Computed values

NbRh4Pt4 (#139)
functional: DFT-r2SCAN
field gradient Vzz (Pt): -2.96 ×10²¹ V/m²
field gradient's asymmetry (Pt): 0.06

Pd6Ag5Au (#12)
functional: DFT-r2SCAN
field gradient Vzz (Au): -6.45 ×10²¹ V/m²
field gradient's asymmetry (Au): 0.05
quadrupole coupling size (Au): 85.4 MHz
highest NQR line (Au): 42.7 MHz

ZrAgAu2 (#59)
functional: DFT-r2SCAN
field gradient Vzz (Au): 7.00 ×10²¹ V/m²
field gradient's asymmetry (Au): 0.30
quadrupole coupling size (Au): 92.5 MHz
highest NQR line (Au): 47.0 MHz

Cs2AuCl (Cmcm)
functional: r²SCAN+rVV10
field gradient Vzz (Au): 18.5 ×10²¹ V/m²
field gradient's asymmetry (Au): 0.41
quadrupole coupling size (Au): 245 MHz
highest NQR line (Au): 126 MHz

NiPtSi2 (#99)
functional: DFT-r2SCAN
field gradient Vzz (Pt): -15.5 ×10²¹ V/m²
field gradient's asymmetry (Pt): 0.00

Fe6CoPt (#166)
functional: DFT-r2SCAN
field gradient Vzz (Pt): -1.07 ×10²¹ V/m²
field gradient's asymmetry (Pt): 0.00

NaIrCl4 (C2/m)
functional: r²SCAN+rVV10
field gradient Vzz (Ir): -22.2 ×10²¹ V/m²
field gradient's asymmetry (Ir): 0.23

VPd6Hg (#123)
functional: DFT-r2SCAN
field gradient Vzz (Hg): 5.38 ×10²¹ V/m²
field gradient's asymmetry (Hg): 0.00